tetragonal IrMnTi2 [P4/mmm] | DFT (r2SCAN) | reflectance at 450 nm 62 % | reflectance at 550 nm 62 % | reflectance at 633 nm 62 % | reflectance at 650 nm 61 %